Simulation summary

| formula | symmetry | system | functional | remark | heat of formation [eV atom⁻¹] |
|---|---|---|---|---|---|
| SnFe₁₀Ge | C2/m | - | SevenNet-l3i5 (machine-learned potential) | - | -0.05 |
| ReSnS₄ | P3m1 | - | r²SCAN+rVV10 | - | -0.42 |
| Pt₂ZrS₃Se₃ | P3m1 | - | SCAN+rVV10 | - | -0.86 |
| LuB12 | Fm-3m | - | PBEsol+SOC | - | -0.25 |
| Co2PtCu2 | R-3m | - | r²SCAN | doubtful: it includes the strain energy of another functional's geometry | 0.08 |
| Ag₂SmLiP₂ | P3̄m1 | - | PBEsol | - | -0.67 |
| CoGe | P63/mmc | started as P63/mmc | MS-PBEl | doubtful: it includes the strain energy of another functional's geometry | -0.18 |
| CdCu₂SiS₂Te₂ | C2 | - | LAK | doubtful: it includes the strain energy of another functional's geometry | -0.44 |